Simulation summary

| Compound | Symmetry | Functional | Result |
|---|---|---|---|
| NaMgScBr6 | P-31c | HSE | calculated bandgap energy 4.5 eV |
| monoclinic Cu5 In1 Pt6 | P2/m | r²SCAN | small-sphere absorption in water over the 400–700 nm range 17 μm²/μm³; small-sphere absorption in water over the 700–1350 nm range 4.7 μm²/μm³ |
| orthorhombic Cu1 Ge2 Sr3 | Pnma | r²SCAN | DOS at E_F 0.59 per eV per atom |
| Ta3Co5B2 | P4/mbm | r²SCAN | elastic modulus c11 416 GPa; elastic modulus c12 149 GPa; elastic modulus c13 203 GPa; elastic modulus c33 396 GPa; elastic modulus c44 183 GPa; elastic modulus c66 134 GPa |
| L10 NiPt | - | r²SCAN | plasma energy ħω_p 7.15 eV; RMS Fermi velocity 5.01 ×10⁵ m/s; λ × ρ_0 5.75 ×10⁻¹⁶ Ω m²; minimum unscreened plasma frequency 6.72 eV; ω_p,max 7.36 eV; ρλ product along the best axis 5.51 ×10⁻¹⁶ Ω m² |
| Nb | P-1 | r²SCAN | formation energy 0.2 eV/atom |
| triclinic C30H16N4 | P-1 | r²SCAN+rVV10 | CB effective mass m_e* at 4° from the a* direction 1.1 m₀; electron mass 5° off the [01−1] direction 2.6 m₀ |
| monoclinic Mn1 O7 Si2 Yb1 | C2 | r²SCAN+U | number of electrons in occupied 3p states per Si atom 0.9; normalized first moment of the occupied Si 3p projected density of states about E_F -5.34 eV; number of electrons in occupied 2p states per O atom 5.1; normalized first moment of the occupied O 2p projected density of states about E_F -3.70 eV |
| CaPdF6 | P-31c | r²SCAN | hydrostatic pressure coefficient of the energy gap -0.4 meV/GPa; calculated ∂E_g/∂(ln V) 0.01 eV; calculated logarithmic volume derivative of the minimum direct bandgap 0.01 eV; bulk modulus of elasticity 24.6 GPa |
| orthorhombic Ga1 Mg2 Pd3 | Cmmm | r²SCAN | imaginary part of the interband dielectric function at 3 eV 5.8; imaginary part of the interband dielectric function at 5 eV 5.7 |
| hexagonal C1 Hf1 Nb1 Sn1 | P63mc | r²SCAN | total DOS at the Fermi energy calculated with SOC 0.57 per eV per atom |
| tetragonal Mo2 Nb1 V3 | P4/mmm | r²SCAN | elastic modulus c11 332 GPa; elastic modulus c12 161 GPa; elastic modulus c13 155 GPa; elastic modulus c33 303 GPa; elastic modulus c44 18.1 GPa; elastic modulus c66 14.6 GPa |
| tetragonal Nb1 O4 V1 | I41md | r²SCAN+U | nearest-neighbour bond length d(Nb–O) 1.93 Å; nearest-neighbour bond length d(V–O) 1.98 Å |
| tetragonal Mg3 Pd12 Sn1 | P4/mmm | r²SCAN | DOS at E_F 0.78 per eV per atom |
| Y2Al3Sn | Pmm2 | r²SCAN | small-sphere absorption in water over the 400–700 nm range 14 μm²/μm³; small-sphere absorption in water over the 700–1350 nm range 3.9 μm²/μm³ |
| orthorhombic Ba1 Sr5 Zn6 | Cmmm | r²SCAN | ρλ product along the least favorable axis 18.4 ×10⁻¹⁶ Ω m² |